Simulation summary

Task: estimate the r2SCAN+rVV10 result for a free-standing (001) film of 8 cation layers cut from polar orthorhombic (Pca21) Hf0.5Zr0.5O2 (polar axis c, Hf and Zr in alternate planes, 1×2 cell, with 1 × (O²⁻ added on the positive face and O²⁻ taken off on the negative face) per 53 Å² cell) (remark: not checked against measurements).
Answer: surface stress f along the 5.04 Å cell axis (f > 0 for tension) 0.25 N/m, surface stress perpendicular to the 5.04 Å cell edge (tensile positive) 1.90 N/m and surface shear stress magnitude along the 5.04 Å cell vector 0.45 N/m